DFT results

formula & symmetry & theory & result \\
\hline
K$_3$NpCl$_6$ (potassium neptunium chloride) & No. 148 & r²SCAN+rVV10 & sizes of spin moments (with spin-orbit coupling, Np) 3.56 μB; net spin moment (with spin-orbit coupling) 3.88 μB per formula unit \\
Ba$_2$UNpS$_6$ (barium uranium neptunium sulfide) & No. 14 & r²SCAN+rVV10 & sizes of spin moments (with spin-orbit coupling, U) 1.29 μB; sizes of spin moments (with spin-orbit coupling, Np) 3.27 μB; net spin moment (with spin-orbit coupling) 4.77 μB per formula unit \\
TlSrMnBr$_6$ (thallium strontium manganese bromide) & No. 147 & r²SCAN+U+rVV10 & sizes of spin moments (with spin-orbit coupling, Mn) 4.44 μB \\
Fe$_2$Hf$_2$Ge$_2$C & No. 12 & r2SCAN & sizes of spin moments (with spin-orbit coupling, Fe) 2.26 μB \\